Ge2N3H (space group Cmc21) / r2SCAN+rVV10 / magnetization M 0.00 μ_B/atom
C2ILa2 (space group C2/c) / r²SCAN / magnetization M 0.00 μ_B/atom
Cd2I2LiSb (space group I-4m2) / r2SCAN+rVV10 / magnetization M 0.00 μ_B/atom
SnNbSe2 (space group P-6m2) / r²SCAN / magnetization M 0.00 μ_B/atom
F2PbTe2Tl (space group P21/m) / r2SCAN+rVV10 / magnetization M 0.00 μ_B/atom
O7Tc2 (space group Pbca) / r²SCAN / magnetization M 0.00 μ_B/atom
ClKRb2S3Si (space group Cm) / DFT-LDA / magnetization M 0.00 μ_B/atom
FKO2Te (space group P21/m) / r²SCAN / magnetization M 0.00 μ_B/atom